Computed values

compound & case & theory & remark & result \\
\hline
(Be, Ta) co-doped rutile TiO2 with 1 Be and 2 Ta on Ti sites in 16 formula units & minimum-energy arrangement among those tried, cell and ions relaxed to zero stress, Cm, a ≤ b along the undistorted rutile axes, single-domain state, fixed cell, 0 K & DFT-PBEsol & the same calculation in r2SCAN+rVV10 missed its lab check; the rutile cell is partly reconstructed; the rutile cell can't hold a distortion that may lower it; the cell is polar, so this may be a frozen ferroelectric's response; undoped rutile TiO2 comes out much too soft & Tr(ε_static)/3 178; static dielectric tensor component εaa 112; b-axis static dielectric constant 135; static dielectric constant along c 288 \\
B2H6 adsorbed on hydroxylated rutile SnO2(110), with 4.7 terminal OH and 4.7 bridging OH per nm² & coverage 0.78 per nm², intact & HSE06-D3//r2SCAN+rVV10 & not checked against measurements; depends on the slab's thickness & Ead (negative values indicate attraction to the surface) -0.33 eV \\
β-Si3N4 (0001) with surface densities of 6.0 nm⁻² for NH2 and 6.0 nm⁻² for NH & C atom (bonded to 3 H and Al; one of 2 alike) of intact adsorbed AlHMe2, θ = 0.67 nm⁻² & r2SCAN ΔSCF on r2SCAN+rVV10 geometries & not checked against measurements & core-level C 1s binding-energy shift (relative to C bonded to 3 H and Al in gaseous AlHMe2) -2.52 eV; initial-state part of the C 1s shift (relative to C bonded to 3 H and Al in gaseous AlHMe2) -1.55 eV; final-state (screening) part of the C 1s shift (relative to C bonded to 3 H and Al in gaseous AlHMe2) -0.97 eV \\
α-quartz silicon dioxide & Cr atom occupying a Si lattice site (Cr_Si), charge -1, spin 3/2, about C2 symmetry, nucleus: O with 2 Si at 1.61 to 1.62 Å, 3.76 Å from the atom with the most spin, mean of 2 alike & DFT-HSE06 & - & ¹⁷O Fermi contact term -0.36 MHz; anisotropic ¹⁷O hyperfine coupling constant b (A∥ = a + 2b) -0.20 MHz; ¹⁷O quadrupolar coupling constant CQ -5.39 MHz; asymmetry of the EFG tensor 0.28; atomic spin population (Voronoi partitioning) 0.001 electrons \\
CF2(a) → CF(a) + F(a) on the Cu(111) facet & - & rev-vdW-DF2 & - & length of the breaking F-C bond in the transition state 2.03 Å; imaginary frequency of the transition state (magnitude, rigid slab) 294 cm⁻¹; net adsorbate charge at the transition state from Bader analysis -0.81 e; ZPE(TS) − ZPE(reactant state) -0.05 eV \\
transition state of the gas-phase reaction HfCpCl3 + Si(OSiH3)3 → HfCpCl2 + SiCl(OSiH3)3 & doublet path; second reactant: a molecular model of an E′ centre, which is a threefold Si with an unpaired electron; surface modeled: silica & ωB97X-D3(BJ) & - & imaginary frequency ν‡ (absolute value) 76 cm⁻¹; additional inter-reactant Hf–Si bond distance 3.05 Å; order of the additional hafnium-silicon bond between the two reacting species from Mayer analysis 0.40; total Hirshfeld charge of the reactant 1 fragment 0.01 e; spin density summed over the first reactant's atoms 0.70 \\
non-crystalline Ga-Zn oxide of metal composition Ga:Zn = 1:1 & Zn atom (bonded to 4 O; 3.86 Å from the defect) at an O vacancy (charge +2; the missing O was bonded to 2 Ga and 1 Zn; nearest metals Zn at 2.7 Å, Ga at 2.7 Å, Ga at 3.1 Å, Zn at 3.7 Å and Ga at 3.8 Å) & DFT-r2SCAN & such values missed their lab check; a learned potential made the glass & ⁶⁷Zn quadrupolar coupling constant C_Q 19.1 MHz; asymmetry ηQ of the quadrupole coupling tensor 0.63 \\
gas-phase electron-impact dissociative ionization e + AgCl(N2) → AgCl⁺ + N2 + 2e & - & ωB97M-V//ωB97X-D3(BJ) & not checked against measurements & thermochemical threshold at 0 K 10.30 eV \\
the reaction SiH2N(CH3)2* → N(CH3)2* + SiH2* on Si/Ti-terminated C54-TiSi2(131) (axes a < b < c) & - & r2SCAN+rVV10//rev-vdW-DF2 & the same calculation in rev-vdW-DF2 missed its lab check & activation energy from the adsorbed reactant 0.33 eV \\
gas-phase ScH2(OH) fragmenting into ScH(OH) and atomic hydrogen & - & PBE0-D3(BJ)//ωB97X-D3(BJ) & not checked against measurements & bond dissociation energy D_0 2.91 eV \\
reaction Ru(acac)* + O* → Ru(CH3C(O)CHC(CH2)O)* + OH* on Ru(10-11) & acac: acetylacetonate & harmonic transition-state theory on RPBE//rev-vdW-DF2 & the barrier may be too low, as DFT didn't follow the whole path & log10 of the reverse rate constant in s⁻¹ at 300 °C, per site at unit coverages 5.4 \\
OH-terminated m-HfO2(-111) (terminal OH: 2.3 nm⁻², bridging OH: 2.3 nm⁻²) & C atom (bonded to O and 2 C) of intact adsorbed acetylacetone (enol), θ = 0.76 nm⁻² & PBEsol ΔSCF on r2SCAN+rVV10 geometries & not checked against measurements; at best metastable, as a reacted form is lower; a bond of the surface opens & C 1s core-level binding energy shift ΔEB referenced to C bonded to O and 2 C in the free Hacac molecule (1.25, 1.43 and 1.50 Å from its heavy neighbors) -1.63 eV \\